Simulation summary

Q: What does GGA-PBEsol give for V3Mo5 (P4/mmm)?
A: The lowest optical phonon frequency at Γ (imaginary shown as negative) is 71.18 cm⁻¹, the phonon-induced electrical resistivity parallel to the basal plane at 300 K is 4.801 micro-ohm cm, the e-ph resistivity at 300 K (I ∥ c) is 5.638 micro-ohm cm, the electron-phonon coupling parameter is 0.270 and the electron MFP at 300 K is 15.88 nm.

Q: What does HSE give for Au₃LiY₄ (No. 123)?
A: The lowest optical phonon frequency at Γ (imaginary shown as negative) is 39.07 cm⁻¹.

Task: estimate the PET-MAD-S 1.6 (machine-learned potential) result for MgN₂Ta (No. 166).
Answer: lowest optical phonon frequency at Γ (imaginary shown as negative) 205.0 cm⁻¹

Task: estimate the r²SCAN result for Al₄As₅Ga (No. 82).
Answer: lowest optical phonon frequency at Γ (imaginary shown as negative) 108.6 cm⁻¹, Tr(κL)/3 at 300 K 46.66 W/(m·K), basal-plane (⊥ c) lattice thermal conductivity at T = 300 K 47.16 W/(m·K), lattice thermal conductivity κL along c at 300 K 45.65 W/(m·K) and direction-averaged lattice contribution to the thermal conductivity at 300 K with every element isotopically pure 47.25 W/(m·K)

Q: What does r²SCAN give for B8 aluminium arsenide (ε_biax = +2.4% in the (0001) plane)?
A: The lowest optical phonon frequency at Γ (imaginary shown as negative) is 143.9 cm⁻¹.

Task: estimate the PET-OMAD-S (machine-learned potential) result for Nb4Mo (I4/m) (+1% biaxial strain in the (001) plane).
Answer: lowest optical phonon frequency at Γ (imaginary shown as negative) 136.1 cm⁻¹

Task: estimate the r²SCAN result for Ga₃InN₃Sb (No. 156).
Answer: lowest optical phonon frequency at Γ (imaginary shown as negative) 34.56 cm⁻¹

Q: What does GGA-PBEsol give for GaScZr (No. 107) (fixed ScZrAl cell)?
A: The lowest optical phonon frequency at Γ (imaginary shown as negative) is 142.8 cm⁻¹.